PBEsol ΔSCF on r²SCAN geometries gives the tellurium–antimony complex (Te<sub>Si</sub>–Sb<sub>Si</sub>) in c-Si (charge +1, atom: Te with 6 Si at 2.54 to 3.20 Å and 1 Sb at 3.27 Å, part of the defect) (remark: such values missed their lab check, which had only other elements; one k-point can split like atoms by about 0.3 eV) a Te 3d BE shift referenced to the tellurium-on-silicon defect with charge +2 of -1.18 eV.